Computed values

Cs2Mg2Au2Se3S in Cm by HSE06 (remark: doubtful: it includes the strain energy of another functional's geometry) → energy of mixing from CsMgAuS2 and CsMgAuSe2 in the Cmme structure 1.285 meV/atom